Calculated properties

Q: What does r2SCAN meta-GGA give for Hf2TiCN2(010) in Imm2, No. 44 (film 6.8 angstroms in thickness)?
A: The density of states within about 0.2 eV of the Fermi level is 0.273 states/eV per atom.

Task: estimate the DFT (PBE) result for a sheet of MoSeTe in P21/m (2 layers).
Answer: density of states within about 0.2 eV of the Fermi level 0.335 states/eV per atom